Formula, Space group, Functional, Remark, Hole effective mass (harmonic mean over directions) [m0]
NpLi3S4, "C2/c, #15", DFT (r2SCAN), doubtful, 1.596